Computed values

Crystal  Space group  System  Method  Remark  E_vac − E_VBM [eV]
SnSSe  P3m1, trigonal  two-dimensional (2D) nanosheet, layer number N = 1  r2SCAN+D3(BJ)  doubtful  6.3
GeSb2S2Te2  R3m, rhombohedral  two-dimensional (2D) nanosheet, 2-layer  rev-vdW-DF2  doubtful  6.4
SnSi5  Imm2  (010) surface, 17.8 Å film, hydrogen-capped  r2SCAN  -  4.4
PbSn2O3 (lead tin oxide)  Pmmn, orthorhombic  two-dimensional (2D) nanosheet, layer number N = 1  rev-vdW-DF2  -  5.0
InSe (indium monoselenide)  R3m, rhombohedral  two-dimensional (2D) nanosheet, layer number N = 1  PBEsol+D3(BJ)  -  6.0
Si (silicon)  -  (110) surface plane, film thickness: 7.7 Å, termination: H  PBEsol  -  4.7
c-sodium thiophosphate (001)  -  d_slab = 17.3 Å  LDA  -  5.8
Mg2Zn2S3Se  P3m1  (11-20) surface, 5.9 Å film  r2SCANh  -  6.5